We ran DD-RSH-CAM with spin-orbit coupling on TlInCl2 (R-3m) and found that its theoretical band gap is 2.77 eV.
When Ba₂ZnI₂Cl₄ (Fmm2) is calculated with hybrid DFT (HSE06), the theoretical band gap is 3.68 eV.